Calculated properties

Crystal, Symmetry, System, Functional, Remark, Result
o-HfO2, "Pca21, #29", "C-Sr pair (C_O–Sr_Hf), minimum-energy configuration at every charge state", DD-r²SCAN, the supercell may bias an open shell's anisotropy; not checked against measurements, "minimum eigenvalue of the elastic dipole tensor P(q = -1), electron chemical potential at the VBM (positive for a defect that expands the host) 17.4 eV; middle principal elastic dipole moment at charge -1, Fermi level at VBM (sign convention: positive expands the crystal) 24.8 eV; P1 in the -1 charge state for EF = Ev (elastic dipole principal values ordered P1 ≥ P2 ≥ P3, positive for dilatation of the crystal) 30.8 eV"
4H-SiC, P63mc, "Be on Si's site next to Cl on C's site, in its lowest form at each charge", DD-r²SCAN, not checked against measurements, "minimum eigenvalue of the elastic dipole tensor P(q = +1), electron chemical potential at the VBM (positive for a defect that expands the host) 6.8 eV; middle principal elastic dipole moment at charge +1, Fermi level at VBM (sign convention: positive expands the crystal) 11.3 eV; P1 in the +1 charge state for EF = Ev (elastic dipole principal values ordered P1 ≥ P2 ≥ P3, positive for dilatation of the crystal) 12.1 eV"
monoclinic ZrO2, P21/c, "C on O's site next to La on Zr's site, in its lowest form at each charge", HSE06, the supercell may bias an open shell's anisotropy; not checked against measurements, "lowest eigenvalue of the elastic dipole tensor in charge state 0 (positive for lattice expansion) 17.7 eV; middle principal value of the elastic dipole tensor Pij at q = 0 (positive = expands the crystal) 24.8 eV; highest principal component of the elastic dipole tensor, P_max (charge state 0, positive for expansion of the host) 31.8 eV"
corundum (Al2O3), -, "La-Mg pair (La_Al–Mg_Al), minimum-energy configuration at every charge state", HSE06, not checked against measurements, "minimum eigenvalue of the elastic dipole tensor P(q = -1), electron chemical potential at the VBM (positive for a defect that expands the host) 17.7 eV; middle principal elastic dipole moment at charge -1, Fermi level at VBM (sign convention: positive expands the crystal) 43.9 eV; P1 in the -1 charge state for EF = Ev (elastic dipole principal values ordered P1 ≥ P2 ≥ P3, positive for dilatation of the crystal) 46.1 eV"